LDA (VWN) run on hexagonal InZnTi (P6₃/mmc) finished: density of states within about 0.2 eV of the Fermi level = 0.567 states/eV per atom
r2SCAN+rVV10 run on Ti7Co (Im-3m) finished: density of states within about 0.2 eV of the Fermi level = 1.780 states/eV per atom
rMS-RPBEl run on K2Au (P6/mmm) finished: density of states within about 0.2 eV of the Fermi level = 0.402 states/eV per atom, mean Fermi velocity = 6.270 10⁵ m/s
OFR2 run on Pt3TeSe3S2 (Cm), -3% biaxial strain in the (010) plane finished: density of states within about 0.2 eV of the Fermi level = 0.197 states/eV per atom
LDA run on tetragonal YGe₂ (I4₁/amd), -2% biaxial strain in the (001) plane finished: density of states within about 0.2 eV of the Fermi level = 0.340 states/eV per atom, energy relative to the unstrained cell = 9.193 meV/atom, mean in-plane stress, positive in tension = -3.641 GPa
LDA run on L12 Pd₃Fe, at 2.5 GPa finished: density of states within about 0.2 eV of the Fermi level = 1.133 states/eV per atom, spin polarisation near the Fermi level = -55.55 %, largest spin moment on one atom = 3.111 μB [experiment: Pd3Fe (Cu3Au type, Pm-3m) at ambient pressure: ordered moment = 2.7 μB (for Fe)]
WC run on tetragonal Pt₃FeY₂Si₄ (P-4m2) finished: density of states within about 0.2 eV of the Fermi level = 0.417 states/eV per atom
r2SCAN run on Cu (Fm-3m), +1.5% uniaxial strain along [001] finished: density of states within about 0.2 eV of the Fermi level = 0.284 states/eV per atom, mean Fermi velocity = 11.49 10⁵ m/s, energy relative to the unstrained cell = 0.734 meV/atom, uniaxial stress, positive in tension = 1.441 GPa